Simulation summary

- pair of neutral Re and Au atoms in vacuum, spin-polarized (unrestricted), lowest state found: scalar-relativistic r2SCAN twice the total spin projection (2S_z) at 1.6 Å 4, twice the total spin projection (2S_z) at 1.8 Å 4, twice the total spin projection (2S_z) at 2 Å 6, twice the total spin projection (2S_z) at 2.2 Å 6, twice the total spin projection (2S_z) at 2.4 Å 6